Simulation summary

CaSbO2Cl [P2_1/m] by DFT-PBEsol => lowest optical phonon frequency at Γ (imaginary shown as negative) 86.42 cm⁻¹, average high-frequency dielectric constant 4.038, orientationally averaged refractive index in the long-wavelength limit 2.010
Au2HgSiS3Se [Cm] by DFT-PBEsol (remark: doubtful: it relaxed to a cell whose proportions differ from the given one's by over 8%) => lowest optical phonon frequency at Γ (imaginary shown as negative) 15.53 cm⁻¹
VAu [P4/nmm] by BEEF-vdW (remark: doubtful: the cells may be in different spin or electronic states, so their differences needn't come from the stated change) => lowest optical phonon frequency at Γ (imaginary shown as negative) 85.89 cm⁻¹
D022 vanadium trialuminide, +0.5% isotropic strain within the (110) plane by DFT (LDA) => lowest optical phonon frequency at Γ (imaginary shown as negative) 220.3 cm⁻¹